Simulation summary

| Compound | Symmetry | System | Functional | Remark | Result |
|---|---|---|---|---|---|
| gaseous FeCl2(CO)4⁺ | - | doublet, cation of: tetracarbonyldichloroiron | PBE0-D3(BJ)//ωB97X-D3(BJ) | - | electronic energy of the quartet relative to the doublet 0.26 eV; electronic energy of the sextet relative to the doublet 0.40 eV |
| NiSi | Pnma | interstitial Ga | r2SCAN | not checked against measurements; it pushes an atom of Ni off its site | solution energy of Ga relative to bulk Ga 2.73 eV |